First-principles data

r2SCAN+rVV10 predicts that Bi3Rh in Pnma, no. 62 has a states at the Fermi level of 0.52 per eV per atom.